DFT results

When gaseous Rh(CH3CH2O)Cl2 is calculated with PW6B95-D3(BJ)//ωB97X-D3(BJ), the singlet–triplet gap (E<sub>T</sub> − E<sub>S</sub>) is 6.3 kJ mol⁻¹. When gaseous Mo(N(CH3)2)3(HCOO) is calculated with ωB97M-V//ωB97X-D3(BJ), the singlet–triplet gap (E<sub>T</sub> − E<sub>S</sub>) is 10.9 kJ mol⁻¹. When gaseous Rh(CH3O)3 is calculated with ωB97M-V//ωB97X-D3(BJ), the singlet–triplet gap (E<sub>T</sub> − E<sub>S</sub>) is 30.8 kJ mol⁻¹. We ran ωB97M-V//ωB97X-D3(BJ) on gaseous Ru(CH3N(CH3)NH)Cl3 (remark: a ground state's spin is unsure) and found that its singlet–triplet gap (E<sub>T</sub> − E<sub>S</sub>) is 8.8 kJ mol⁻¹. We ran ωB97M-V//ωB97X-D3(BJ) on gaseous RuOCl2(CO)2 (remark: spin-contaminated; a ground state's spin is unsure) and found that its singlet–triplet gap (E<sub>T</sub> − E<sub>S</sub>) is 1.1 kJ mol⁻¹.